Cs₂Na₂TiTe₄ [C222, No. 21]
functional: r2SCAN+rVV10 shifted to the HSE06 gap
refractive index at long wavelengths: 2.20
electronic permittivity: 4.83
refractive index at 589 nm: 2.53
birefringence at long wavelengths: 0.099
birefringence at 589 nm: 0.166
onset of direct absorption at 1 per μm: 2.29 eV

RbAcCoO₄ [P2₁/m, No. 11]
functional: r2SCAN+U
mean Bader basin volume (Rb): 28.0 Å³
mean Bader basin volume (Co): 9.1 Å³
mean Bader basin volume (Ac): 22.1 Å³
mean Bader basin volume (O): 17.8 Å³

C₁₁H₁₁BrN₂O₂ [P2₁, No. 4]
functional: r2SCAN+rVV10 shifted to the HSE06 gap
refractive index at long wavelengths: 1.73
electronic permittivity: 2.98
refractive index at 589 nm: 1.76
birefringence at long wavelengths: 0.129
birefringence at 589 nm: 0.146
Abbe number: 30

Zr3IrPd2 [Cmmm]
functional: DFT (r2SCAN)
states at the Fermi level per eV per atom of its element (Zr 4d): 1.21
states at the Fermi level per eV per atom of its element (Ir 5d): 0.39
states at the Fermi level per eV per atom of its element (Pd 4d): 0.31